At the GGA-PBE level, Al2AsP [P-4m2] shows an enthalpy of mixing ΔH_mix from the F-43m end members AlP and AlAs of 9.029 meV per atom.